Computed values

1. PbZrO3 (space group Amm2): r²SCAN mean electron effective mass 0.36 electron masses
2. monoclinic Cs₄P₃Cl₃ (space group Cm): PBEsol mean electron effective mass 2.55 electron masses
3. tetragonal In₃PAs₂ (space group I-4m2): mBJ mean electron effective mass 0.05 electron masses
4. hexagonal Al₂NP (space group P-6m2): rVV10 mean electron effective mass 0.16 electron masses
5. trigonal SnMg₄SiO₈ (space group P3m1), uniaxial ε_[0001] = +1.5%, ε⊥ = 0: LDA mean electron effective mass 0.41 electron masses
6. trigonal Te (space group P3₁21): r²SCAN mean electron effective mass 0.10 electron masses [expt.: electron mass 0.08 m_e (density-of-states)]
7. rhombohedral Cu₃K₃As₂ (space group R-3m), -1.5% isotropic strain within the (0001) plane: r²SCAN mean electron effective mass 0.35 electron masses
8. orthorhombic AlAuSe₂ (space group Pmn2₁), +1.2% [100] uniaxial strain: PBE+D3(BJ) (remark: doubtful: the k-points may have missed a band edge, or a crossing of bands) mean electron effective mass 0.43 electron masses